Simulation summary

compound	symmetry	theory	result
Cu3 La1 Si2	C2/m	r2SCAN	crystal elongation from the Wulff construction 1.03; flatness of the Wulff polyhedron 1.13; Wulff area ratio A_{hkl}/A_total for the dominant form 14 %; mean surface energy of the equilibrium morphology 1.294 J m⁻²; energy of formation of a 5 nm nanocrystal -0.293 eV/atom; Wulff shape sphericity Ψ 0.95
Ag3 Ba1 Ca1	Cmcm	r²SCAN+rVV10	crystal elongation from the Wulff construction 1.07; flatness of the Wulff polyhedron 1.088; mean surface energy of the equilibrium morphology 0.69 J m⁻²; energy of formation of a 5 nm nanocrystal -0.094 eV/atom; Wulff shape sphericity Ψ 0.93
Ca2Al2SiO7	P-421m	r2SCAN	crystal elongation from the Wulff construction 1; flatness of the Wulff polyhedron 1.57; Wulff area ratio A_{hkl}/A_total for the dominant form 63 %; mean surface energy of the equilibrium morphology 1.219 J m⁻²; energy of formation of a 5 nm nanocrystal -3.172 eV/atom
O2 Rh1	P4_2/mnm	r2SCAN	crystal elongation from the Wulff construction 1.1; flatness of the Wulff polyhedron 1; Wulff area ratio A_{hkl}/A_total for the dominant form 45 %; mean surface energy of the equilibrium morphology 1.639 J m⁻²; energy of formation of a 5 nm nanocrystal -0.816 eV/atom; Wulff shape sphericity Ψ 0.91